DFT results

With DFT (r2SCAN), we obtain for Zn$_{2}$Si$_{2}$Bi$_{3}$Sb (P1, triclinic) a volume of 29.7 Å³ per atom.